Calculated properties

Crystal, Case, Method, On-site force constant of C (softest direction) [eV/Å²], On-site force constant of C (intermediate direction) [eV/Å²], On-site force constant of C (stiffest direction) [eV/Å²]
cassiterite (SnO2), "carbon at the oxygen position, charge -1, 1 unpaired electron", PBEsol, 3.7, 19.4, 30.9